crystal	space group	system	theory	result
ScTiCu<sub>4</sub>Al<sub>2</sub>	Fddd, #70	neutral titanium-on-aluminum antisite (TiAl), 32 atoms per supercell	GGA-PBEsol	DOS within ~0.4 eV of E<sub>F</sub> 0.498 states/eV per atom
ZrCo<sub>3</sub>Ni<sub>3</sub>Ge<sub>6</sub>	P31m, #157	-	DFT-LDA	DOS within ~0.4 eV of E<sub>F</sub> 0.694 states/eV per atom
Zr<sub>6</sub>RhAl<sub>2</sub>	P-62m, #189	neutral zirconium-on-aluminum antisite (ZrAl), 27 atoms per supercell	vdW-DF	DOS within ~0.4 eV of E<sub>F</sub> 1.034 states/eV per atom
Nb<sub>2</sub>W<sub>2</sub>S<sub>3</sub>Se<sub>5</sub>	Pm, #6	iodine substituting for selenium (ISe) (site 1 of 5), on 1 of 10 sublattice sites	HSE06+D3(BJ)	DOS within ~0.4 eV of E<sub>F</sub> 0.283 states/eV per atom
Pt5InGe	P4/mmm	Ir substituting for Pt (12-fold site), 1 in 20	optB88-vdW	DOS within ~0.4 eV of E<sub>F</sub> 0.550 states/eV per atom
Mg<sub>2</sub>Pt<sub>3</sub>Pd<sub>8</sub>	P-1, #2	neutral platinum-on-palladium antisite (PtPd) (next to 2 Mg, 8 Pd and 2 Pt), 26 atoms per supercell	r2SCAN+SOC	DOS within ~0.4 eV of E<sub>F</sub> 0.992 states/eV per atom
Y<sub>6</sub>AsPSb<sub>4</sub>	Cmmm, #65	-	r²SCAN	DOS within ~0.4 eV of E<sub>F</sub> 0.102 states/eV per atom; Hill shear modulus 44.87 GPa; polycrystalline Young's modulus (Hill) 110.6 GPa; formation energy referenced to the I4/mmm phases of Y<sub>3</sub>PSb<sub>2</sub> and Y<sub>3</sub>AsSb<sub>2</sub> 0.758 meV per atom; ν<sub>VRH</sub> 0.233; polycrystalline longitudinal sound velocity 4.800 km/s
Zr2Sn	P4/nmm	Ga substituting for Sn, 1 in 8	HSE	DOS within ~0.4 eV of E<sub>F</sub> 0.658 states/eV per atom
Hf<sub>4</sub>NbCN<sub>4</sub>	R3m, #160	neutral hafnium vacancy (VHf) (site 4 of 4), 30 atoms per supercell	r2SCAN+SOC	DOS within ~0.4 eV of E<sub>F</sub> 0.263 states/eV per atom
CoPt<sub>3</sub>	Pm-3m, #221	gallium substituting for platinum (GaPt), on 1 of 24 sublattice sites	GGA-PBEsol	DOS within ~0.4 eV of E<sub>F</sub> 1.269 states/eV per atom; spin polarisation near the Fermi level -45.93 %; maximum atom-resolved spin moment 1.921 Bohr magnetons
B8 AlAs	-	cadmium substituting for aluminum (CdAl), on 1 of 24 sublattice sites	r2SCAN-L	DOS within ~0.4 eV of E<sub>F</sub> 0.267 states/eV per atom
Ca3AlO	Pm-3m	Fe substituting for Al, 12.5% Fe	BLYP+SOC	DOS within ~0.4 eV of E<sub>F</sub> 0.649 states/eV per atom; maximum atom-resolved spin moment 2.363 Bohr magnetons; highest atom-resolved orbital moment m<sub>L</sub> in absolute value 0.205 Bohr magnetons
LaIrPdAs<sub>2</sub>	P4/nmm, #129	strontium substituting for lanthanum (SrLa), on 1 of 8 sublattice sites	optB88-vdW	DOS within ~0.4 eV of E<sub>F</sub> 0.476 states/eV per atom
CaNi<sub>3</sub>Si<sub>2</sub>	P6/mmm, #191	neutral silicon vacancy (VSi), 36 atoms per supercell	r²SCAN	DOS within ~0.4 eV of E<sub>F</sub> 0.513 states/eV per atom
Sr<sub>2</sub>Bi<sub>3</sub>	Pnna, #52	neutral oxygen interstitial (O<sub>i</sub>), 40 atoms per supercell	DFT-LDA	DOS within ~0.4 eV of E<sub>F</sub> 0.360 states/eV per atom
HfNi2ZnAl4	I4/mmm	Ta substituting for Hf, 1 in 4	r2SCAN+SOC	DOS within ~0.4 eV of E<sub>F</sub> 0.347 states/eV per atom
BaIrPtS<sub>4</sub>O<sub>2</sub>	C2, #5	-	r²SCAN	DOS within ~0.4 eV of E<sub>F</sub> 0.645 states/eV per atom
Ru<sub>2</sub>NiCuAl<sub>4</sub>	Cm, #8	platinum substituting for nickel (PtNi), on 1 of 4 sublattice sites	r2SCAN+rVV10	DOS within ~0.4 eV of E<sub>F</sub> 0.327 states/eV per atom
ScMnCo<sub>2</sub>C	P4/mmm, #123	-	HSE12	DOS within ~0.4 eV of E<sub>F</sub> 0.135 states/eV per atom; spin polarisation near the Fermi level 32.10 %; maximum atom-resolved spin moment 3.225 Bohr magnetons
Sc<sub>3</sub>ZrN<sub>4</sub>	Cmmm, #65	oxygen substituting for nitrogen (ON) (next to 4 Sc and 2 Zr), on 1 of 16 sublattice sites	HSE	DOS within ~0.4 eV of E<sub>F</sub> 0.150 states/eV per atom
YHfNi<sub>2</sub>Al<sub>4</sub>	Amm2, #38	neutral aluminum-on-nickel antisite (AlNi) (next to 6 Al and 3 Hf), 32 atoms per supercell	GGA-PBEsol	DOS within ~0.4 eV of E<sub>F</sub> 0.389 states/eV per atom
La<sub>2</sub>SbTe<sub>3</sub>	P4/nmm, #129	-	r2SCAN+SOC	DOS within ~0.4 eV of E<sub>F</sub> 0.179 states/eV per atom
Pt<sub>2</sub>Cu<sub>2</sub>Al	R-3m, #166	-	N12	DOS within ~0.4 eV of E<sub>F</sub> 0.566 states/eV per atom
MoCoNi<sub>2</sub>Si<sub>5</sub>	I-4m2, #119	neutral molybdenum-on-cobalt antisite (MoCo), 45 atoms per supercell	r²SCAN	DOS within ~0.4 eV of E<sub>F</sub> 0.366 states/eV per atom
Nb2CP	P63/mmc	As substituting for P, 25% As	PBEsol+SOC	DOS within ~0.4 eV of E<sub>F</sub> 0.348 states/eV per atom
Mg<sub>3</sub>Si<sub>2</sub>	P4/mbm, #127	neutral krypton interstitial (Kr<sub>i</sub>), 40 atoms per supercell	GGA-PBEsol	DOS within ~0.4 eV of E<sub>F</sub> 0.294 states/eV per atom
Si5C7	Pmm2	-	r²SCAN	DOS within ~0.4 eV of E<sub>F</sub> 0.109 states/eV per atom
ScNi2Pt3	Cmmm	-	GGA-PBEsol	DOS within ~0.4 eV of E<sub>F</sub> 0.944 states/eV per atom
BaPt2As2	I4/mmm	-	r2SCAN+SOC	DOS within ~0.4 eV of E<sub>F</sub> 0.406 states/eV per atom
Hf<sub>6</sub>RhSn<sub>2</sub>	P-62m, #189	neutral hafnium-on-tin antisite (HfSn), 27 atoms per supercell	GGA-PBEsol	DOS within ~0.4 eV of E<sub>F</sub> 0.842 states/eV per atom
LaYCu<sub>4</sub>Si<sub>4</sub>	Cmmm, #65	-	r²SCAN	DOS within ~0.4 eV of E<sub>F</sub> 0.239 states/eV per atom; Hill shear modulus 77.15 GPa; polycrystalline Young's modulus (Hill) 190.2 GPa; formation energy referenced to the I4/mmm phases of YCu<sub>2</sub>Si<sub>2</sub> and LaCu<sub>2</sub>Si<sub>2</sub> 10.68 meV per atom; ν<sub>VRH</sub> 0.233; polycrystalline longitudinal sound velocity 6.051 km/s
Sc<sub>2</sub>Ru<sub>4</sub>GaAl	P4/mmm, #123	tin substituting for gallium (SnGa), on 1 of 4 sublattice sites	HSE	DOS within ~0.4 eV of E<sub>F</sub> 0.722 states/eV per atom